Computed values

Ag3Zn3Al (space group #176) by r²SCAN -> interband ε2 (0.5 eV) 69, interband ε2 (0.75 eV) 21, interband ε2 (1 eV) 11, interband ε2 (1.25 eV) 7.7, interband ε2 (1.5 eV) 7.0, interband ε2 (2 eV) 17
BaAl4 (space group #139) by r²SCAN -> states at the Fermi level per eV per atom of its element (Ba 5d) 0.22, states at the Fermi level per eV per atom of its element (Al 3p) 0.18
La2Rh3IrGe4 (space group #115) by r²SCAN -> mean Bader basin volume (La) 20.6 Å³, mean Bader basin volume (Rh) 19.7 Å³, mean Bader basin volume (Ir) 21.9 Å³, mean Bader basin volume (Ge) 15.9 Å³
CaMg5Sb4 (space group P-3m1) by r²SCAN+rVV10 -> shear modulus 23.5 GPa, Young's modulus 60.3 GPa, Poisson ratio 0.28, density 3.99 g/cm³, hydrostatic bulk modulus 45.8 GPa, universal anisotropy index 0.31
CuCo(SO4)2 (space group #14) by r²SCAN+U -> Neel temperature 31 K, mean field temperature 46 K, Curie Weiss temperature -27 K, magnon bandwidth 28 meV, fastest magnon speed 4.8 km/s, slowest magnon speed 2.0 km/s
YRuGa5 (space group #123) by r²SCAN -> mean Bader charge (Y) 1.52 e, mean Bader charge (Ru) -0.98 e, mean Bader charge (Ga) -0.11 e
Nb2VRh (space group #131) by r²SCAN -> resistivity times mean free path along worst axis 21.1 ×10⁻¹⁶ Ω m²
Na3Mn2O6 (space group C2) by r²SCAN+U -> formation energy -1.76 eV/atom
CaCu6Ge2 (space group P4/mmm) by r²SCAN -> calculated band gap 0.00 eV
CoRh2Ir (space group #119) by r²SCAN -> states at Fermi level with spin-orbit coupling 0.78 per eV per atom, cohesive energy with spin-orbit coupling 5.39 eV/atom
YCo2Sn2 (space group #11) by r²SCAN -> nearest neighbours (Co–Sn) 2.46 Å, nearest neighbours (Y–Co) 3.11 Å
Ti2Ni2RhIrGa2 (space group #115) by r²SCAN -> formation energy -0.70 eV/atom
Sr4RhPd (space group #15) by r²SCAN -> nearest neighbours (Sr–Rh) 3.01 Å, nearest neighbours (Sr–Pd) 3.18 Å
NaFeIO6 (space group #149) by r²SCAN -> formation energy -0.98 eV/atom
La2Pt4Ge3P (space group #115) by r²SCAN -> mean Bader charge (La) 1.66 e, mean Bader charge (Pt) -0.98 e, mean Bader charge (Ge) 0.28 e, mean Bader charge (P) -0.24 e
Nb14RuPt (space group Cmmm) by r²SCAN -> field gradient Vzz (Ru) 13.0 ×10²¹ V/m², field gradient's asymmetry (Ru) 0.33, quadrupole coupling size (Ru) 145 MHz, highest NQR line (Ru) 42.5 MHz
MgCoGeO4 (space group #74) by HSE -> calculated band gap 3.19 eV
LiCe2ScS5 (space group #36) by r²SCAN -> electron mass (along a) 0.50 m_e, electron mass (along c) 0.69 m_e, electron mass (along b) 1.5 m_e
Rb3CaCd2F9 (space group P-3m1) by r²SCAN -> distance to the next valence band 0.00 eV
C5H5ON3 (space group #2) by r²SCAN+rVV10 -> distance to the next valence band 0.13 eV
Zr2AuAl (space group #47) by r²SCAN -> electrons per atom (filled shells, Zr 4d) 3.2, band centre from the Fermi level (filled shells, Zr 4d) -1.87 eV, electrons per atom (filled shells, Au 5d) 9.5, band centre from the Fermi level (filled shells, Au 5d) -5.16 eV, electrons per atom (filled shells, Al 3p) 2.4, band centre from the Fermi level (filled shells, Al 3p) -2.62 eV
FePd8Al2 (space group #12) by r²SCAN -> electrons per atom (filled shells, Fe 3d) 6.3, band centre from the Fermi level (filled shells, Fe 3d) -3.87 eV, electrons per atom (filled shells, Pd 4d) 9.4, band centre from the Fermi level (filled shells, Pd 4d) -2.97 eV, electrons per atom (filled shells, Al 3p) 2.0, band centre from the Fermi level (filled shells, Al 3p) -4.02 eV
Zr6ZnAs2 (space group #189) by r²SCAN -> electrons per atom (filled shells, Zr 4d) 3.2, band centre from the Fermi level (filled shells, Zr 4d) -1.50 eV, electrons per atom (filled shells, Zn 3d) 9.9, band centre from the Fermi level (filled shells, Zn 3d) -7.17 eV, electrons per atom (filled shells, As 4s) 1.5, band centre from the Fermi level (filled shells, As 4s) -11.53 eV
ScAuAl2 (space group #63) by r²SCAN -> calculated band gap with spin-orbit coupling 0.00 eV
ZrRhIrZn (space group F-43m) by r²SCAN -> unscreened plasma energy of free electrons 2.69 eV, lowest plasmon 14.57 eV, plasmonic quality −ε1/ε2 at 633 nm 0.15, sunlight absorbed by an opaque piece 43 %, daylight through a 10 nm film 27 %, mean interband ε2 from 800 to 2500 nm 49
Rb3Ce3ThSe8 (space group #166) by r²SCAN+rVV10 -> nearest neighbours (Th–Se) 2.92 Å, nearest neighbours (Ce–Se) 2.98 Å, nearest neighbours (Rb–Se) 3.46 Å
C13H21NO4S (space group #5) by r²SCAN+rVV10 -> quadrupole coupling size (S) 6.04 MHz, highest NQR line (S) 3.22 MHz
LaCu5Ag (space group #62) by r²SCAN -> electrons per atom (filled shells, Ag 4d) 9.8, band centre from the Fermi level (filled shells, Ag 4d) -5.03 eV
La3Pd2Sn7 (space group #65) by r²SCAN -> states at the Fermi level 0.33 per eV per atom
ScMnCuSi2 (space group #119) by r²SCAN -> magnetisation 0.51 T, spin polarisation at Fermi level -32 %
Cs3Ag2PdCl9 (space group #164) by r²SCAN+rVV10 -> field gradient Vzz (Ag) 0.72 ×10²¹ V/m², field gradient's asymmetry (Ag) 0.00
La3IrIn3Ge2 (space group #189) by r²SCAN -> elastic constant (C11) 128 GPa, elastic constant (C12) 45.3 GPa, elastic constant (C13) 54.6 GPa, elastic constant (C33) 150 GPa, elastic constant (C44) 63.5 GPa